First-principles data

formula & case & method & remark & result \\
\hline
fluorinated anatase TiO2(101), with 5.2 terminal F and 5.2 bridging F per nm², after adsorbing 1.7 HF per nm² & 1.16 nm² surface cell & r2SCAN+rVV10 & a rebuilt layer, which a real surface needn't reach & highest occupied level of the slab's upper half (relative to vacuum) -8.74 eV; lowest unoccupied level of the slab's upper half (relative to vacuum) -5.95 eV \\
monoclinic Ga$_2$O$_3$ & complex formed by O-site Cl and Ga-site Be, charge +2, at a 4-fold site of Ga and a 3-fold site of O, C1 symmetry, local vibrational mode: the highest of 2 & PBEsol at r2SCAN's lattice & its lab check passed, but had no case like this; the ground state's spin is unsure & harmonic wavenumber 886 cm-1 \\